Computed values

We ran GGA-PBEsol on the (010) surface of YSc5P6 (C2/m) (11.3 Å film) and found that its surface energy σ is 1.71 J m⁻².